Computed values

MgZrCu4 intermetallic (space group F-43m) by r2SCAN meta-GGA => lowest optical-branch frequency at the BZ center (negative for an imaginary mode) 117.0 cm⁻¹